DFT results

## Ag2ZnIn2S5 (space group C2221), (130) surface
r²SCAN results
remark: on (130), next to In and S
kinetic barrier to dissociative adsorption of H<sub>2</sub> gas with the r2SCAN meta-GGA: 0.72 eV
r2SCAN activation energy for dissociation of adsorbed H<sub>2</sub>: 0.80 eV
DFT-r2SCAN transition-state energy for bond cleavage in H<sub>2</sub>: 0.72 eV
r2SCAN dissociative adsorption energy of H<sub>2</sub> (adjacent fragments): 0.07 eV

## ZnBeGe<sub>2</sub>As<sub>4</sub>(100) surface (space group I-4)
r²SCAN results
remark: on (100), next to As and Be
kinetic barrier to dissociative adsorption of H<sub>2</sub> gas with the r2SCAN meta-GGA: 0.596 eV
r2SCAN activation energy for dissociation of adsorbed H<sub>2</sub>: 0.67 eV
DFT-r2SCAN transition-state energy for bond cleavage in H<sub>2</sub>: 0.60 eV

## Sc<sub>5</sub>GeTe<sub>4</sub>(001) surface (space group I4/m)
r²SCAN results
remark: on (001), next to Ge and Sc
kinetic barrier to dissociative adsorption of H<sub>2</sub> gas with the r2SCAN meta-GGA: 0.573 eV
r2SCAN activation energy for dissociation of adsorbed H<sub>2</sub>: 0.79 eV
DFT-r2SCAN transition-state energy for bond cleavage in H<sub>2</sub>: 0.57 eV
r2SCAN dissociative adsorption energy of H<sub>2</sub> (adjacent fragments): 0.32 eV

## Al<sub>4</sub>HfC<sub>4</sub>(0001) surface (space group P-3m1)
r²SCAN results
remark: on the second side of (0001), next to Al and C
kinetic barrier to dissociative adsorption of H<sub>2</sub> gas with the r2SCAN meta-GGA: 0.806 eV
r2SCAN dissociative adsorption energy of H<sub>2</sub> (adjacent fragments): 0.31 eV
DFT-r2SCAN transition-state energy for bond cleavage in H<sub>2</sub>: 0.81 eV

## Pd<sub>7</sub>Mn<sub>3</sub>(510) surface (space group C2/m)
r²SCAN results
remark: on (510), next to Mn and Pd
kinetic barrier to dissociative adsorption of H<sub>2</sub> gas with the r2SCAN meta-GGA: 0.368 eV
r2SCAN dissociative adsorption energy of H<sub>2</sub> (adjacent fragments): -0.62 eV
DFT-r2SCAN transition-state energy for bond cleavage in H<sub>2</sub>: 0.37 eV

## Pt2AgH2 (space group I4/mmm), (001) surface
r²SCAN results
remark: on (001), nearest to Pt
kinetic barrier to dissociative adsorption of H<sub>2</sub> gas with the r2SCAN meta-GGA: 0.153 eV
r2SCAN dissociative adsorption energy of H<sub>2</sub> (adjacent fragments): -1.30 eV
DFT-r2SCAN transition-state energy for bond cleavage in H<sub>2</sub>: 0.15 eV

## Al<sub>2</sub>Sr<sub>3</sub>Si<sub>2</sub>(001) surface (space group Immm)
r²SCAN results
remark: on (001), next to Si and Sr
kinetic barrier to dissociative adsorption of H<sub>2</sub> gas with the r2SCAN meta-GGA: 0.185 eV
r2SCAN dissociative adsorption energy of H<sub>2</sub> (adjacent fragments): -0.18 eV
DFT-r2SCAN transition-state energy for bond cleavage in H<sub>2</sub>: 0.18 eV

## ScSe2S (space group Cmcm), (010) surface
r²SCAN results
remark: on (010), nearest to Se
kinetic barrier to dissociative adsorption of H<sub>2</sub> gas with the r2SCAN meta-GGA: 2.078 eV
r2SCAN dissociative adsorption energy of H<sub>2</sub> (adjacent fragments): 1.14 eV
DFT-r2SCAN transition-state energy for bond cleavage in H<sub>2</sub>: 2.08 eV

## SrMg9Cu3 (space group C2/m), (010) surface
r²SCAN results
remark: on the SrMgCu side of (010), next to Cu
kinetic barrier to dissociative adsorption of H<sub>2</sub> gas with the r2SCAN meta-GGA: 0.255 eV
DFT-r2SCAN transition-state energy for bond cleavage in H<sub>2</sub>: 0.26 eV